With ωB97M-V/SMD//B3LYP-D4 with no outer waters, we obtain for the neutral complex [Cd(HPO4)(H2O)5] in water (distorted octahedral, singlet, ligand bound by 1 phosphoryl O, protonated at phosphoryl O; ligand, in any protonation state: phosphate) a net atomic charge of cadmium from intrinsic atomic orbitals of 1.59 e, a HPO4 ligand charge (IAO) of -1.68 e, a ⟨q_IAO⟩ of the H₂O ligands of 0.02 e and an IAO charge on the most positive H of 0.434 e.
Calculations on Cd(OH)3(H2O)⁻ (aq) (distorted tetrahedral, singlet) with ωB97M-V/SMD//B3LYP-D4 with no outer waters yield a net atomic charge of cadmium from intrinsic atomic orbitals of 1.52 e, a mean IAO charge of the hydroxo ligands of -0.85 e, an IAO charge on the water ligand of 0.03 e and an IAO charge on the most positive H of 0.423 e.
Calculations on aqueous [Cd(NO3)(OH)(H2O)4] (distorted octahedral, singlet, ligand bound by 1 O; ligand, in any protonation state: nitrate) with ωB97M-V/SMD//B3LYP-D4 with no outer waters yield a net atomic charge of cadmium from intrinsic atomic orbitals of 1.57 e, a NO3 ligand charge (IAO) of -0.88 e, a ⟨q_IAO⟩ of the H₂O ligands of 0.02 e, a net IAO charge on coordinated hydroxide of -0.77 e and an IAO charge on the most positive H of 0.431 e.
Calculations on the neutral complex [Cd(SO4)(H2O)5] in water (octahedral, singlet, ligand bound by 1 sulfuryl O; ligand, in any protonation state: sulfate) with ωB97M-V/SMD//B3LYP-D4 with no outer waters yield a net atomic charge of cadmium from intrinsic atomic orbitals of 1.59 e, a SO4 ligand charge (IAO) of -1.73 e, a ⟨q_IAO⟩ of the H₂O ligands of 0.03 e and an IAO charge on the most positive H of 0.433 e.
With ωB97M-V/SMD//B3LYP-D4 with no outer waters, we obtain for [Cd(C2H2N3)(H2O)5]⁺ dissolved in water (octahedral, singlet, ligand bound by 1 ring N; ligand, in any protonation state: 1,2,4-triazole) a net atomic charge of cadmium from intrinsic atomic orbitals of 1.57 e, an intrinsic atomic orbital charge on the 1,2,4-triazole ligand of -0.77 e, a ⟨q_IAO⟩ of the H₂O ligands of 0.04 e and an IAO charge on the most positive H of 0.431 e.